DFT results

* InB6N4Sb3 in Imm2: MS-PBEl (remark: doubtful: it includes the strain energy of another functional's geometry) formation energy from the elements 0.67 eV per atom
* Ba2CaTe3 in P-3m1: SevenNet-0+D3(BJ) (machine-learned potential) formation energy from the elements -1.77 eV per atom